Calculated properties

r2SCAN run on Sc2PSe (Pmmn), +0.75% biaxial strain in the (001) plane finished: mean density of states in a window of roughly ±0.2 eV centred on E_F = 0.342 states/eV per atom, E_strain = 1.408 meV/atom, average in-plane normal stress (+ tensile, − compressive) = 1.474 GPa
HSE06+D3 run on Mg2Ga2S5 (P-3m1), -2% biaxial strain in the (0001) plane finished: volume = 19.4 Å³ per atom